Computed values

compound  case  theory  remark  result
Si(111), with one H on each top Si atom  etch step (*Si)3SiCl + Cl2(g) → (*Si)2SiCl2 + *SiCl (Cl2 breaking the Si-Si back bond), 1.15 nm² cell  HSE06-D3(BJ)//r2SCAN+rVV10  r2SCAN+rVV10 missed its lab check on barriers; a lower path may exist  energy barrier from the adsorbed state 1.17 eV; transition state energy with respect to the separated reactants 0.92 eV; overall activation energy, taken as the largest climb from any state to a later one 1.17 eV
clean Si(001)-2x1, Ge top layer  reaction AsH3(g) → AsH2* + H* (dissociative adsorption) at the two atoms of one dimer (bare Ge and bare Ge), cell cross-section 2.36 nm² parallel to the surface  r2SCAN+rVV10  this method missed its lab check on barriers  energy barrier measured from the adsorbed state 0.74 eV; E_TS relative to separated reactants -0.12 eV; activation energy for the back reaction 1.67 eV
low-cristobalite SiO2(101) carrying 4.9 single (Q³) SiOH groups per 100 Å²  reaction O-H* + SiH3(NSi2H6) → O-SiH2(NSi2H6)* + H2 (first ligand exchange), calculated in a cell of 1.63 square nanometers  rev-vdW-DF2//r2SCAN+rVV10  r2SCAN+rVV10 missed its lab check on barriers  reaction barrier with respect to the adsorbed initial state 1.48 eV; TS energy relative to isolated reactants 0.95 eV; reverse barrier from the adsorbed products 2.17 eV
4H-SiC(0001) with one OH bonded to every surface silicon atom  etch step (*C)3Si(OH) + HF(g) → (*C)3SiF + H2O(g) (HF replacing OH), computational cell spanning 0.98 nm² in the surface plane  HSE06-D3(BJ)//r2SCAN+rVV10 with a ωB97M-V cluster correction  r2SCAN+rVV10 missed its lab check on barriers; on the hexagonally stacked one of this polytype's two terraces  activation energy E_a with respect to the adsorbed reactant state 1.58 eV; TS energy relative to isolated reactants 1.14 eV; reverse barrier from the adsorbed products 1.72 eV
dimerized Ge(100)-(2×1) surface saturated with one H atom per dimer atom  reaction Ge-H* + PH3 → Ge-PH2* + H2, cell footprint 1.28 nm²  HSE06-D3(BJ)//r2SCAN+rVV10  r2SCAN+rVV10 missed its lab check on barriers  reaction barrier from the adsorbed state 2.19 eV; E_TS relative to the separated reactants 1.85 eV
amorphous HfO2 with 6.7 F/nm²  ligand transfer F* + Zn(C2H5)2 → C2H5* + ZnF(C2H5), which hands C2H5 to a top Hf atom (originally bonded to 5 F and 1 O), simulation cell with a 1.19 nm² cross-section parallel to the surface  r2SCAN+rVV10  this method missed its lab check on barriers; a higher saddle may lie on the way; one patch of a glass that a learned potential made; the barrier may be largely the molecule's release from another site; the surface is metastable, as it has a lower form  energy barrier from the adsorbed state 1.12 eV; transition state energy with respect to the separated reactants -0.08 eV; reverse barrier from the adsorbed products 0.16 eV; E_a,overall (largest rise from any state to a later one, incl. desorption) 2.25 eV
clean Cu(111)  reaction Ti(NMe2)4 → Ti(NMe2)3* + NMe2* (Ti(NMe2)4 = tetrakis(dimethylamido)titanium), cell footprint 0.88 nm²  RPBE//r2SCAN+rVV10  r2SCAN+rVV10 missed its lab check on barriers; crowded by its periodic images  reaction barrier from the adsorbed state 0.81 eV; E_TS relative to the separated reactants 2.59 eV
amorphous Si2N2O with 1.7 NH2, 3.4 OH and 3.4 NH per nm²  reaction O-H* + SiH4 → O-SiH3* + H2, 1.18 nm² cell  r2SCAN+rVV10  this method missed its lab check on barriers; its edge-sharing tetrahedra may be unusually reactive; one patch of a glass that a learned potential made; the slab has a lower form  reaction barrier from the adsorbed state 1.39 eV; E_TS relative to the separated reactants 1.08 eV
hydroxylated α-Al2O3 substrate, (0001) face, bridging OH site density 15.3 nm⁻²  reaction O-H* + O-WCl4* → (O)2WCl3* + HCl (later ligand exchange; following O-H* + WCl5 → O-WCl4* + HCl; the grafted W is bonded to one O of the surface), cell cross-section 1.37 nm² parallel to the surface  r2SCAN+rVV10  this method missed its lab check on barriers  E_a 0.59 eV; reverse barrier from the adsorbed products 0.51 eV
a-Si3N4 surface bearing 4.3 NH2 groups and 4.3 NH groups per nm²  reaction toluidine → C7H8N* + H* (by N-H scission, opening one of the surface's Si-N bonds; toluidine = p-toluidine), cell footprint 1.16 nm²  optB88-vdW//r2SCAN+rVV10  r2SCAN+rVV10 missed its lab check on barriers; its edge-sharing tetrahedra may be unusually reactive; one patch of a glass that a learned potential made; the slab has a lower form  reaction barrier from the adsorbed state 1.55 eV; E_TS relative to the separated reactants 0.56 eV
clean GaSb(110)  reaction Te (adatom) + Sb (top layer) → Te (top layer) + Sb (adatom) (an adatom's exchange into the top layer), 1.58 nm² cell  rev-vdW-DF2//r2SCAN+rVV10  not checked against measurements; a spin crossing wasn't calculated; a structure isn't fully relaxed; its electronic state is in doubt  forward barrier from an intermediate state 0.86 eV; reverse barrier height with respect to an intermediate 0.99 eV
Cu2O(100) with 5.6×10¹⁴ cm⁻² bridging OH (copper native oxide model)  reaction butanal → C4H7O* + H* (by C-H scission), cell footprint 1.43 nm²  optB88-vdW//r2SCAN+rVV10  r2SCAN+rVV10 missed its lab check on barriers  reaction barrier from the adsorbed state 1.58 eV; E_TS relative to the separated reactants 0.82 eV